Computed values

CuGaP2Se6 (P-31c)
functional: OFR2
theoretical smallest direct gap: 0.282 eV